formula, space group, case, measured, functional, remark, result
LaCu2Si2, I4/mmm, "(100) surface, 4.2 Å film", "bulk LaCu2Si2 (ThCr2Si2 type, I4/mmm): band gap = 0 eV (a metal, no gap)", DFT (PBE), -, calculated energy band gap 0.0 eV
Pb4HfZrSn2O12, Amm2, -, -, MACE-MPA-0+D3(BJ) (machine-learned potential), -, maximum zone-centre phonon frequency ω_max of the modelled cell 794.0 cm^-1
NbZrB₄, "Immm, No. 71", -, -, PET-OMat-S (machine-learned potential), -, heat of formation -0.9 eV/atom
LaCo2Ni2Zn, Ama2, -, -, DFT (PBE), doubtful: it includes the strain energy of another functional's geometry, mixing energy relative to LaNi₄Zn and LaCo₄Zn in the P6̄m2 structure 24.97 meV per atom
Rb₃CsBr₂I₂, "I4mm, No. 107", -, -, PET-OMat-S (machine-learned potential), -, heat of formation -1.7 eV/atom
SiGe₂N₄, "P2₁/m, No. 11", "neutral V_Si, supercell of 28 atoms", -, DFT (PBEsol), -, highest spin magnetic moment among all atomic sites 0.644 Bohr magnetons
Sc₃YB₈, "P6/mmm, No. 191", -, -, DFT-LDA, doubtful: it includes the strain energy of another functional's geometry, mixing energy relative to ScB₂ and YB₂ in the P6/mmm structure 25.05 meV per atom
HfIr3, Pm-3m, "Mn substituting for Hf, 1 in 8", -, r2SCAN meta-GGA, -, density of states N(E) averaged over approximately EF ± 0.4 eV 0.654 states/eV per atom